Calculated properties

PBEsol gives orthorhombic MgCu2SiS4 (Pmn2_1) (under biaxial strain of +1.5% in the (100) plane) a hole effective mass (harmonic mean over directions) of 0.765 m_0, an E_strain of 3.037 meV atom⁻¹ and an average in-plane stress (σxx + σyy)/2 (tensile > 0) of 1.833 GPa.

LDA gives Na3BrI2 (Cm) (P1 order) (remark: doubtful) a hole effective mass (harmonic mean over directions) of 1.314 m_0.